According to GGA-PBEsol, a neutral N vacancy (next to 3 Mo and 3 V) in VMo3N4 (P-6m2) (32-atom cell) has an electronic density of states near the Fermi level (within about 0.4 eV) of 0.423 states/eV per atom.
According to r2SCAN meta-GGA, the (101) surface plane of LaZnPO (P4/nmm) (t_film = 7.3 Å) has an E_vac − E_CBM of 1.56 eV.